compound & space group & system & theory & result & observed \\
\hline
AuLaOS & P21, #4 & - & r2SCAN & unit-cell edge length a 5.931 angstrom; cell parameter along the b axis 5.929 angstrom; c-axis lattice parameter 11.15 angstrom & - \\
NbZrPb2O6 & R3m, #160 & - & r2SCAN & unit-cell edge length a 5.814 angstrom; c-axis lattice parameter 14.43 angstrom & - \\
GaIn2Sc5N8 & Cm, #8 & oxygen-on-nitrogen substitution (site 7 of 8), 1/32 substitution & r2SCAN & unit-cell edge length a 20.74 angstrom; cell parameter along the b axis 3.196 angstrom; c-axis lattice parameter 5.550 angstrom; average distance from the impurity site to the 6 nearest atoms 2.316 angstrom; change in average atomic volume -0.080 % & - \\
Si11C3 & Cm & - & r2SCAN & unit-cell edge length a 6.084 angstrom; cell parameter along the b axis 3.513 angstrom; c-axis lattice parameter 20.96 angstrom & - \\
Al2Zn2MgBa & P-3m1, #164 & gallium-on-zinc substitution, 1/8 substitution & r2SCAN & unit-cell edge length a 4.469 angstrom; c-axis lattice parameter 7.934 angstrom; average distance from the impurity site to the 3 nearest atoms 2.605 angstrom; change in average atomic volume 0.110 % & - \\
digallium pentatelluride (Ga2Te5) & C2/m, #12 & - & r2SCAN+D3(BJ) & unit-cell edge length a 13.36 angstrom; cell parameter along the b axis 4.176 angstrom; c-axis lattice parameter 9.937 angstrom; crystal density 5.764 g/cm³; average nearest-neighbour interatomic distance 2.664 angstrom; conventional unit-cell parameter β 126.1 degrees & Ga2Te5 (tetragonal, I4/m): density 5.85 g/cm³ \\
Al2GaFe5 & I4/mmm, #139 & - & PBEsol & unit-cell edge length a 5.638 angstrom; c-axis lattice parameter 5.641 angstrom & - \\
HgCd3S3Se & Cm, #8 & copper-on-mercury substitution, 1/4 substitution & r2SCAN & unit-cell edge length a 15.46 angstrom; cell parameter along the b axis 4.168 angstrom; c-axis lattice parameter 7.224 angstrom; average distance from the impurity site to the 4 nearest atoms 2.358 angstrom; change in average atomic volume -2.380 % & - \\